First-principles data

With r2SCAN with spin–orbit coupling, we obtain for IrCaKH6 in F-43m, no. 216 a r2SCAN gap with the coupling of 3.28 eV.
Calculations on BaZn2 in C2/c with r2SCAN yield a unscreened plasma energy of free electrons of 3.62 eV, a least unscreened plasma energy over polarisations of 3.34 eV, a lowest plasmon of 10.11 eV, a plasmonic quality −ε1/ε2 at 633 nm of 0.03, a sunlight absorbed by an opaque piece of 38 % and a daylight through a 10 nm film of 24 %.
With r2SCAN, we obtain for ZrInCoS3 in Cmcm, no. 63 an energy above hull of 50 meV/atom, a cohesive energy of 4.70 eV/atom and a density of 4.76 g/cm³.
Calculations on Ni2CrO5B ludwigite with r2SCAN+U yield a quadrupole coupling size (B) of 2.63 MHz and a highest NQR line (B) of 1.31 MHz.
With r2SCAN+U+rVV10, we obtain for TiRb3Br6 in P21/c, no. 14 an electrons per atom (filled shells, Rb 4p) of 6.0, a band centre from the valence band top (filled shells, Rb 4p) of -10.09 eV, an electrons per atom (filled shells, Ti 3d) of 2.4, a band centre from the valence band top (filled shells, Ti 3d) of -2.04 eV, an electrons per atom (filled shells, Br 4p) of 5.6 and a band centre from the valence band top (filled shells, Br 4p) of -2.11 eV.
Calculations on MoSc3C4 in Immm, no. 71 with r2SCAN yield a states at the Fermi level of 0.33 per eV per atom.
With r2SCAN, we obtain for W2Tl2O7 in P21/c, no. 14 a calculated band gap of 2.35 eV.
Calculations on CaCdFeF6 in P42nm with r2SCAN+U yield a mean Bader charge (Ca) of 1.69 e, a mean Bader charge (Cd) of 1.51 e, a mean Bader charge (Fe) of 1.61 e and a mean Bader charge (F) of -0.80 e.
With r2SCAN, we obtain for W2Sc2Si2C in C2/m, no. 12 an electrons per atom (filled shells, C 2p) of 3.3 and a band centre from the Fermi level (filled shells, C 2p) of -3.95 eV.
Calculations on C21H15FO in C2 with r2SCAN+rVV10 yield an electrons per atom (filled shells, F 2p) of 5.2 and a band centre from the valence band top (filled shells, F 2p) of -6.32 eV.
Calculations on SnAg2SbS4 in Pmn21, no. 31 with r2SCAN+rVV10 yield an electrons per atom (filled shells, Ag 4d) of 9.8, a band centre from the Fermi level (filled shells, Ag 4d) of -3.48 eV, an electrons per atom (filled shells, Sn 5s) of 1.7, a band centre from the Fermi level (filled shells, Sn 5s) of -6.17 eV, an electrons per atom (filled shells, Sn 5p) of 1.8 and an electrons per atom (filled shells, Sb 5s) of 1.8.
Calculations on InSr5Si2 in I4/mcm, no. 140 with r2SCAN yield a log moment slope with log volume of 0.18 and a hydrostatic bulk modulus of 30.2 GPa.
With r2SCAN, we obtain for ordered Ba0.5Sr0.5AgSeF in P4mm, no. 99 a shear modulus of 25.8 GPa, a Young's modulus of 67.0 GPa, a Poisson ratio of 0.30, a density of 6.19 g/cm³, a hydrostatic bulk modulus of 54.9 GPa and a universal anisotropy index of 0.48.
With r2SCAN, we obtain for PtPd2Cr in P4/mmm, no. 123 an absorption of a small sphere in water (400 to 700 nm) of 18 μm²/μm³ and an absorption of a small sphere in water (700 to 1350 nm) of 3.1 μm²/μm³.
With r2SCAN+rVV10, we obtain for SnSr3N in Cmmm, no. 65 a resistivity times mean free path along worst axis of 200 ×10⁻¹⁶ Ω m².
With r2SCAN, we obtain for CaAuF5 in P-1 a distance to the next valence band of 0.02 eV.
With r2SCAN+U+rVV10, we obtain for HgCu2RbCl6 in P-1, no. 2 a calculated least direct gap of 0.19 eV and a calculated band gap with spin-orbit coupling of 0.19 eV.
Calculations on AuSc6Se3S2 in C2/m with r2SCAN yield an electrons per atom (filled shells, S 3p) of 4.8 and a band centre from the Fermi level (filled shells, S 3p) of -5.42 eV.
Calculations on antiperovskite Ca3GeN with r2SCAN yield an electrons per atom (filled shells, Ge 4s) of 1.7, a band centre from the Fermi level (filled shells, Ge 4s) of -7.24 eV, an electrons per atom (filled shells, Ge 4p) of 4.0, a band centre from the Fermi level (filled shells, Ge 4p) of -0.81 eV, an electrons per atom (filled shells, N 2p) of 4.9 and a band centre from the Fermi level (filled shells, N 2p) of -1.39 eV.
Calculations on In6Ba8O17 in C2/m, no. 12 with r2SCAN yield a mean Bader basin volume (Ba) of 25.3 Å³, a mean Bader basin volume (In) of 14.1 Å³ and a mean Bader basin volume (O) of 15.5 Å³.
With r2SCAN, we obtain for Mg6Au5 in Immm a reflectance (450 nm) of 81 %, a reflectance (550 nm) of 81 %, a reflectance (633 nm) of 80 % and a reflectance (650 nm) of 81 %.
Calculations on Am4S7 in P-42m, no. 111 with r2SCAN yield a volume of 22.1 Å³/atom.
Calculations on Sn2Pt3Rh3 in Pmmm, no. 47 with r2SCAN yield a shear modulus of 98.2 GPa, a Young's modulus of 257 GPa, a Poisson ratio of 0.31, a density of 15 g/cm³, a hydrostatic bulk modulus of 224 GPa and a universal anisotropy index of 0.14.
Calculations on the 121Sb Mössbauer parameters of CoTi5Sb2 in I4/mcm, no. 140 with r2SCAN yield an isomer shift against InSb (Sb) of 2.10 mm/s, a quadrupole coupling (Sb) of -6.14 mm/s, a field gradient Vzz (Sb) of 14.0 ×10²¹ V/m² and a field gradient's asymmetry (Sb) of 0.81.